Within r2SCAN, In3AlN4 in Cm is found to have an electrons per atom (filled shells, N 2p) of 4.3 and a band centre from the valence band top (filled shells, N 2p) of -2.41 eV. Within r2SCAN+rVV10, tetragonal Fr3RbTe2 in P-4m2, tetragonal is found to have a distance to the next valence band of 0.01 eV. orthorhombic KLiThS3 in Cmcm, orthorhombic was studied in r2SCAN+rVV10, where its electron density of states mass equals 1.0 m_e, its effective density of conduction states at 300 K equals 2.5e+19 per cm³, its distance to the next conduction band equals 0.22 eV, its hole mass equals 1.9 m_e, its hole density of states mass equals 5.6 m_e and its effective density of valence states at 300 K equals 3.3e+20 per cm³. Experiment gives Se (hexagonal, P3121) a refractive index of 2.5 (in the basal plane, absorption-edge study). Experiment gives Se (trigonal, class 32, P3121) a refractive index of 3.41 (single crystal, at 10600 nm, along c). Within r2SCAN+rVV10 shifted to the HSE06 gap, monoclinic Se in Cc, monoclinic is found to have a refractive index at 589 nm (along c) of 3.57, a refractive index at 589 nm (along b) of 3.93 and a refractive index at 589 nm (perpendicular to the bc plane) of 4.98. Within r2SCAN with spin–orbit coupling, monoclinic La2SiO4(CN2) in P21/c, monoclinic is found to have a valence spin splitting of 0.00 meV, a valence spin splitting coefficient α of 0.00 eV Å, a conduction spin splitting of 0.00 meV and a conduction spin splitting coefficient α of 0.00 eV Å. Mg3RhIn3Ge2 in P-62m was studied in HSE06, where its calculated band gap equals 0.00 eV. Within r2SCAN, Nb3V8Au in P3m1 is found to have a nearest neighbours (V–V) of 2.46 Å, a nearest neighbours (Nb–V) of 2.91 Å and a nearest neighbours (V–Au) of 2.91 Å. Within r2SCAN, orthorhombic CaNiAl in Pbcm, orthorhombic is found to have a quadrupole coupling size (Ni) of 8.39 MHz, a highest NQR line (Ni) of 4.47 MHz, a field gradient Vzz (Al) of -2.31 ×10²¹ V/m², a field gradient's asymmetry (Al) of 0.70, a quadrupole coupling size (Al) of 8.17 MHz and a highest NQR line (Al) of 2.27 MHz. monoclinic EuHf(PO4)2 in C2/m, monoclinic was studied in r2SCAN, where its magnetic moment equals 0.58 μB per atom. CoFeP4O12 in C2/c was studied in HSE06, where its calculated band gap equals 3.46 eV. Within r2SCAN, orthorhombic CsCdZnF6 in Imma, orthorhombic is found to have a plasma frequency of 1.25 eV, a rms Fermi velocity of 1.98 ×10⁵ m/s, a resistivity times mean free path of 70.9 ×10⁻¹⁶ Ω m², a lowest plasma frequency of 1.09 eV, a highest plasma frequency of 1.49 eV and a resistivity times mean free path along best axis of 58.2 ×10⁻¹⁶ Ω m². Within r2SCAN+rVV10, NaAgHfTe3 in P21/m is found to have a field gradient Vzz (Hf) of -8.79 ×10²¹ V/m², a field gradient's asymmetry (Hf) of 0.36, a quadrupole coupling size (Hf) of 716 MHz and a highest NQR line (Hf) of 151 MHz. Within r2SCAN, SrPt2O4 in I41/a is found to have a reflectance (450 nm) of 12 %, a reflectance (550 nm) of 5 %, a reflectance (633 nm) of 31 % and a reflectance (650 nm) of 36 %. tetragonal Ta5MoMn4 in P4/mmm, tetragonal was studied in r2SCAN, where its nearest neighbours (Ta–Mn) equals 2.65 Å and its nearest neighbours (Ta–Mo) equals 2.74 Å. Within r2SCAN, tetragonal AuPb3 in I-42m, tetragonal is found to have a nearest neighbours (Au–Pb) of 3.01 Å. Within r2SCAN+rVV10, triclinic C13H13Cl3N2OPt in P-1, triclinic is found to have a mean Bader charge (N) of -1.26 e, a mean Bader charge (H) of 0.10 e, a mean Bader charge (Pt) of 1.08 e, a mean Bader charge (C) of 0.22 e, a mean Bader charge (O) of -1.21 e and a mean Bader charge (Cl) of -0.47 e.